cubic CsTlCl<sub>3</sub> (cesium thallium trichloride) [#225], (001)-plane biaxial strain: -3% | r2SCAN | hole mass (harmonic mean over directions): 0.527 m_e | energy relative to the unstrained cell: 11.22 meV/atom | mean in-plane stress, positive in tension: -1.723 GPa